First-principles data

r2SCAN+rVV10 run on Ge(100)-(2×1), with one OH and one H on each dimer, and every OH on the same side of the row, band of the bend of GeH bonded to three Ge (2 modes per cell) at the reacting site before the step O-H* + MoO2Cl2 → O-MoO2Cl* + HCl, 1.3 nm² cell (remark: not checked against measurements; this method's intensities are noisy on Si and Ge, and weak ones by twofold or more) finished: infrared intensity (per cell, field normal to the surface) = 0.2 km/mol
scalar-relativistic MP2 run on an isolated pair of neutral Zn and I atoms, lowest electronic state found, relative to the separate atoms (remark: not checked against measurements) finished: interaction energy (0.7 Å apart) = 754.4 eV, interaction energy (0.8 Å apart) = 457.9 eV, interaction energy (0.9 Å apart) = 277.5 eV, interaction energy (1 Å apart) = 170.0 eV, interaction energy (1.1 Å apart) = 106.3 eV, interaction energy (1.2 Å apart) = 67.78 eV